First-principles data

formula & system & theory & remark & result \\
\hline
V_O + 2H defect close to the β-Ga2O3(-201)/amorphous SiO2 interface & 1.0 Å from interface 1 on the β-Ga2O3 side & HSE & one site in one model; a metastable level; includes a wider rearrangement of the stack; its depth differs with its charge; this method missed its lab check & transition level above valence band of β-Ga2O3 (+2/+1) 3.96 eV; transition level above valence band of β-Ga2O3 (+1/0) 2.72 eV \\
an O vacancy near the interface of amorphous Al2O3 on β-Ga2O3(-201) & 3.1 Å into the amorphous Al2O3 from interface 1, at a site bonded to 3 Al & HSE & one site in one model; one charge is only metastable; this method missed its lab check & transition level above valence band of β-Ga2O3 (+1/0) 4.30 eV; transition level below conduction band of β-Ga2O3 (+1/0) -0.10 eV; transition level above valence band of amorphous Al2O3 (+1/0) 3.62 eV; transition level below conduction band of amorphous Al2O3 (+1/0) 1.82 eV \\